Simulation summary

Calculations on the aluminum–oxygen complex (Al(Ga)–Oᵢ) in β-Ga₂O₃ (space group C2/m) (charge +1, spin 1/2, on the Ga site with 6 O at a mean 2.00 Å, about C1 symmetry, nucleus: Ga with 6 O at 1.91 to 2.09 Å, 2.91 Å from the atom with the most spin) with PBEsol on HSE06 geometries yield a nuclear quadrupole coupling constant (NQCC) of gallium-69 of -12.7 MHz and a Voronoi atomic spin population ρ of -0.002 electrons.
With PBEsol on HSE06 geometries, we obtain for a gallium interstitial (Gaᵢ) in monoclinic InGaZnO₄ (space group P2/m) (Ga and Zn ordered in rows, charge +2, spin 1/2, about Cs symmetry, nucleus: Ga with 4 O at 1.86 to 1.93 Å and 1 In at 2.47 Å, part of the defect, 2.47 Å from the atom with the most spin) (remark: this charge is never the stable one) a nuclear quadrupole coupling constant (NQCC) of gallium-69 of -14.3 MHz and a Voronoi atomic spin population ρ of 0.103 electrons.
Calculations on interstitial titanium (Tiᵢ) in wurtzite GaN (space group P6₃mc) (charge +2, spin 1, about C3v symmetry, nucleus: Ga with 4 N at 1.82 to 2.12 Å and 1 Ti at 2.34 Å, 2.34 Å from the atom with the most spin, mean of 3 alike) with HSE06 yield a nuclear quadrupole coupling constant (NQCC) of gallium-69 of -64.0 MHz, a η of 0.29, a Voronoi atomic spin population ρ of 0.038 electrons, an atomic s spin population ρs (PAW sphere) of 0.004 electrons, a local p-channel spin population (PAW-sphere projection) of 0.012 electrons and a Nd↑ − Nd↓ in the atom's PAW sphere of 0.017 electrons.